{"formula": "O vacancy in the interfacial region between an amorphous Al2O3 film and the SnO(001) substrate", "case": "site in the amorphous Al2O3 film, 3.8 Å off interface 2, CN = 3 (Al)", "xc": "TASK", "remark": "one site in one model; one charge is only metastable; the same calculation in HSE06 missed its lab check", "thermodynamic charge transition level ε(+1/0) referenced to the SnO valence band maximum [eV]": -0.40}